Calculated properties

Task: estimate the hybrid DFT (HSE06) result for a lithium-for-gold substitution (next to 2 In and 4 Sn) in Au₄InSn₅ (#12) (sublattice concentration 1/20).
Answer: substitution energy 0.0 eV

Task: estimate the HSE06+D3(BJ) result for a phosphorus-for-oxygen substitution in Br₂CoO₂Sr₂ (#139) (sublattice concentration 1/10).
Answer: substitution energy 6.4 eV

Task: estimate the DFT (r2SCAN) result for an yttrium-for-scandium substitution in As₂Ni₄Sc (#136) (sublattice concentration 1/4).
Answer: substitution energy -0.3 eV

Q: What does optB88-vdW give for an indium-for-zirconium substitution (site 1 of 2) in ordered Hf₀.₂₅Zr₀.₅Ti₀.₂₅Se₂ (#156) (sublattice concentration 1/8) (remark: doubtful: it includes the strain energy of another functional's geometry)?
A: The substitution energy is 3.9 eV.

Q: What does DFT (PBEsol) give for a gallium-for-aluminum substitution in ordered Hf₀.₅Ti₀.₅Pd₂Al (#187) (sublattice concentration 1/8)?
A: The substitution energy is 0.3 eV.

Q: What does OFR2 give for a silver-for-copper substitution (next to 4 Al, 4 Cu and 3 Ir) in Al₃Cu₄Ir₃ (#2) (sublattice concentration 1/12)?
A: The substitution energy is 0.5 eV.

Q: What does DFT (PBEsol) give for In substituting for Tl in Tl2TeCl2Br4 (C2/m) (1 in 8)?
A: The substitution energy is 0.5 eV.

Task: estimate the hybrid DFT (HSE06) result for a vanadium-for-mercury substitution (site 5 of 7) in Hg₇Se₂Te₅ (#1) (sublattice concentration 1/14) (remark: doubtful: it includes the strain energy of another functional's geometry).
Answer: substitution energy -0.9 eV

Task: estimate the r2SCAN+rVV10 result for a rhodium-for-aluminum substitution in AlNbO₆Sr₂ (#225) (sublattice concentration 1/4).
Answer: substitution energy 6.3 eV

Task: estimate the hybrid DFT (HSE06) result for a copper-for-manganese substitution (site 1 of 3) in GaMn (#166) (sublattice concentration 1/13) (remark: doubtful: it includes the strain energy of another functional's geometry).
Answer: substitution energy -3.6 eV

Q: What does DFT (PBEsol) give for a silver-for-copper substitution in Cu₂Si₂Sr (#139) (sublattice concentration 1/10)?
A: The substitution energy is 0.3 eV.

Q: What does SevenNet-l3i5 (machine-learned potential) give for Ir substituting for Ta in Ta2O5 (Cmmm) (1 in 8)?
A: The substitution energy is 8.5 eV.